First-principles data

formula; symmetry; system; functional; remark; result; expt.
Sn5Si4C; #44; -; r2SCAN meta-GGA; -; average DOS within approximately ±0.2 eV of the Fermi level 0.197 states/eV per atom; -
D019 MoCo3; #194; -; DFT (PBEsol); -; "average DOS within approximately ±0.2 eV of the Fermi level 0.824 states/eV per atom; spin polarisation of the electronic states near the Fermi level -1.16 %; largest on-site spin moment 0.311 Bohr magnetons"; -
Heusler MnCo2Si; Fm-3m; -; MS-PBEl; -; net magnetic moment μ 1.25 μB per atom; saturation moment per atom 1.2 μB (L21, polycrystal, bulk sample)
HfPd4Al3; #166; -3% equibiaxial strain in (0001); r2SCAN meta-GGA; -; out-of-plane strain normal to (0001) 5.030 %; -
ordered Mo0.5W0.5N2; #187; +2% equibiaxial strain in (11-20); DFT (PBEsol); doubtful; effective mass of electrons 0.80 m₀; -
Ni4Au3; #139; -; BEEF-vdW; doubtful: it relaxed to a cell whose proportions differ from the given one's by over 8%; calculated bandgap energy 0.00 eV; -
Pd4Ag3Al; #139; -; r2SCAN meta-GGA; -; average DOS within approximately ±0.2 eV of the Fermi level 0.222 states/eV per atom; -
K5AgO2Se; P4/mmm; +1% uniaxial strain along [001]; HSE06 hybrid DFT; -; mean atomic volume 28.8 Å^3/atom; -
ZrCo6Ge4Si2; #187; -; DFT (PBEsol); -; "lattice constant a 4.948 Å; length of lattice vector c 7.602 Å; crystal density 8.153 g/cm^3; mean nearest-neighbour (NN) spacing 2.398 Å"; -
SrNiF6; #148; -; r2SCAN meta-GGA; -; "elastic stiffness constant C11 53.37 GPa; elastic stiffness constant C12 22.10 GPa; elastic stiffness constant C13 20.25 GPa; elastic stiffness constant C33 62.97 GPa; elastic stiffness constant C44 22.06 GPa"; -
ordered Si0.5Ge0.5; #187; +1.5% equibiaxial strain in (10-10); GFN1-xTB (tight binding); -; mean atomic volume 23.6 Å^3/atom; -
Ca2SeF2; P-3m1; -; SevenNet-l3i5 (machine-learned potential); -; mean atomic volume 19.1 Å^3/atom; -
Cs2CuH4; #139; -; r2SCAN meta-GGA; doubtful: it includes the strain energy of another functional's geometry; heat of formation -0.07 eV per atom; -
As4Se2S3; C2/c; -2.4% uniaxial strain along [100]; HSE06+D3(BJ); -; "threshold energy for strong absorption (10 per micrometer) 2.145 eV; reflectivity at 589 nm 33.61 %; refractive index at 589 nm 3.717; refractive index at 193 nm 2.075; extinction coefficient at 193 nm 1.877"; -
C12H20CoN2O12; #12; -; optB88-vdW; -; largest on-site spin moment 2.661 Bohr magnetons; -
Cd5HgS3Te3; #8; -1.6% equibiaxial strain in (001); DFT (PBEsol); -; mean atomic volume 28.9 Å^3/atom; -
Mg3Zn3S2Se4; P3m1; -; DFT (PBEsol); -; hole conductivity effective mass (directional harmonic mean) 0.395 m₀; -
Lu3AlO; #221; -; r2SCAN meta-GGA; -; heat of formation -1.41 eV per atom; -
YGaCl6; #148; -; SevenNet-0 (machine-learned potential); without LO-TO splitting; maximum zone-center phonon frequency (no LO-TO splitting) 300 cm^-1; -
TaPd; #221; -; RPA@r²SCAN; -; energy difference ΔE with respect to the P4/nmm phase 371.8 meV/atom; -
Ca2TiO4; #91; uniaxially strained by +1.5% along [001]; DFT (PBEsol); -; "hole conductivity effective mass (directional harmonic mean) 1.935 m₀; energy difference ΔE with respect to the unstrained lattice 0.272 meV/atom; σ (uniaxial, tension positive) 0.619 GPa"; -
ZrFe2Ge; #225; -; r2SCAN meta-GGA; -; "elastic stiffness constant C44 111.0 GPa; Poisson's ratio from the Hill-averaged bulk and shear moduli 0.262; longitudinal sound velocity vl (polycrystalline) 6.482 km s⁻¹; polycrystalline shear wave velocity 3.680 km s⁻¹; θD^el 514.3 K"; -
V3Se; #121; +4.5% uniaxial deformation along [001], cell otherwise fixed; r2SCAN meta-GGA; -; "average DOS within approximately ±0.4 eV of the Fermi level 0.873 states/eV per atom; energy difference ΔE with respect to the unstrained lattice 23.15 meV/atom; σ (uniaxial, tension positive) 11.26 GPa"; -
Fe5Sn; #123; -; AM05; -; "average DOS within approximately ±0.2 eV of the Fermi level 0.768 states/eV per atom; spin polarisation of the electronic states near the Fermi level -36.84 %; largest on-site spin moment 2.628 Bohr magnetons"; -
AuAgSn4; #227; -; PET-OMat-S (machine-learned potential); -; incompressibility 54 GPa; -
SnC9Si2; #115; -; HSE06 hybrid DFT; doubtful; calculated bandgap energy 0.40 eV; -
KCdCO3F; #187; P = 6 GPa; r2SCAN meta-GGA; -; change in cell volume -6.890 %; -
MnAu6Ag2; C2/m; -1.2% biaxial strain in the (100) plane; MGGAC; -; "average DOS within approximately ±0.2 eV of the Fermi level 0.268 states/eV per atom; spin polarisation of the electronic states near the Fermi level 2.40 %; largest on-site spin moment 4.284 Bohr magnetons"; -
rock-salt ThN; Fm-3m; -; r2SCAN meta-GGA; -; "average DOS within approximately ±0.2 eV of the Fermi level 0.471 states/eV per atom; average Fermi velocity 7.362 10⁵ m/s; Hill-averaged shear modulus GH 91.71 GPa; E_Hill 236.4 GPa; elastic stiffness constant C11 339.4 GPa; elastic stiffness constant C12 109.9 GPa"; -
AuInSe2; #166; -; RPA@r²SCAN; -; heat of formation -0.37 eV per atom; -
NbMoCo; #8; P = 5 GPa; r²SCAN+rVV10; -; calculated bandgap energy 0.00 eV; -
corundum-type In2S3; -; shear strain of +3.6% between the [11-20] and [1-100] directions; BEEF-vdW; -; calculated bandgap energy 0.57 eV; unstrained In2S3 (β, I41/amd): band gap 2.0 eV (direct)